DFT results

r2SCAN predicts that an ultrathin sheet of MgP2S6Zr (cell parameters taken from MgP2TiS6) (remark: doubtful: the cells may be in different spin or electronic states, so their differences needn't come from the stated change) has an E_vac − E_F of 4.08 eV.

r²SCAN+rVV10 gives ordered Sn0.2Ge0.8Se0.2Te0.8 (Cm) ((100) in-plane biaxial strain of -3%, no out-of-plane cell relaxation) (remark: doubtful: the gap is so narrow that the bands may be inverted) a conduction-band effective mass of 0.15 m₀.